{"compound": "BiLa6S7", "space_group": "R3, #146", "method": "r2SCAN", "total magnetic moment per atom [μB/atom]": 0.00}